First-principles data

We ran HSE06 on r2SCAN+rVV10 geometries on ZrO2 in the polar orthorhombic Pca2_1 structure doped with Sn at 6.25% of cation sites and containing uncompensated O vacancies at 1.56% of O sites (zero external stress, single Zr30Sn2O63 SQS cell, concerted ferroelectric switching via tetragonal geometry) (remark: not checked against measurements) and found that its switching barrier is 37.0 meV per formula unit. When B on Si's site next to B on Si's site in 4H-SiC (space group P63mc) (in its lowest form at each charge) is calculated with HSE06 (remark: not checked against measurements), the lowest principal value of the elastic dipole (positive if it expands the crystal) (charge 0) is -20.3 eV, the middle principal value of the elastic dipole (positive if it expands the crystal) (charge 0) is -16.1 eV and the highest principal value of the elastic dipole (positive if it expands the crystal) (charge 0) is -5.9 eV.